First-principles data

compound & space group & functional & volume [Å³ per atom] \\
\hline
orthorhombic intermetallic Er$_8$Os$_5$Cu$_3$ & Pmm2, no. 25 & r²SCAN & 21.9 \\